First-principles data

formula  space group  system  functional  remark  result  experiment
BiHgNaF6  P3, #143  -  PBEsol  -  hole mass (harmonic mean over directions) 2.056 m_e; shear modulus (Hill average) 28.20 GPa; Young's modulus (Hill average) 75.94 GPa; elastic constant C11 118.9 GPa; elastic constant C12 59.70 GPa  -
Tl2GeS  I-42d, #122  -  PET-MAD-S 1.6 (machine-learned potential)  -  formation energy 0.0 eV per atom  -
Co2TaAl3  Cmmm  -  PET-OMat-S (machine-learned potential)  -  volume 14 Å³ per atom  -
Li2CN2  I4/mmm, #139  -  B3PW91  -  computed smallest direct gap 5.525 eV  -
InGaPBi  P3m1, #156  -  HSE12s  -  computed band gap 0.0 eV  -
ZnMg2N2  I4/mmm, #139  -2% uniaxial strain along [100]  PBEsol  -  volume 12 Å³ per atom  -
α-Ga2O3  R-3c  +2% biaxial strain in the (10-10) plane  r2SCAN  -  energy relative to the unstrained cell 9.031 meV/atom; mean in-plane stress, positive in tension 7.537 GPa  -
AlAu2Cd  P4/mmm, #123  -  r2SCAN+SOC  -  volume 17 Å³ per atom  -
V5Pd  Cmmm  at 4.5 GPa  LDA  -  volume 13 Å³ per atom  -
hexagonal Gd2O3  P-3m1, #164  -  PBEsol  -  lattice constant a 3.702 Å; lattice constant c 5.835 Å; density 8.691 g/cm³; mean distance to the nearest neighbour 2.297 Å; shortest distance from O to its first shell of neighbours 2.227 Å; longest distance from O to its first shell of neighbours 2.580 Å  Gd2O3 (body-centred cubic, Ia-3): density = 7.407 g/cm³ (288 K)
AlAgLaSr  F-43m, #216  -  PBEsol  doubtful  resistivity times mean free path, ρλ (mean over directions) 15.95 10⁻¹⁶ Ω m²  -
Au2YBa  P4/mmm, #123  -  PBEsol  -  lowest optical phonon at the zone centre (negative if imaginary) 54.14 cm⁻¹; resistivity from phonons at 300 K (in the basal plane) 30.16 μΩ cm; resistivity from phonons at 300 K (along c) 27.98 μΩ cm; electron-phonon coupling constant λ 0.522; electrons' mean free path at 300 K 4.592 nm  -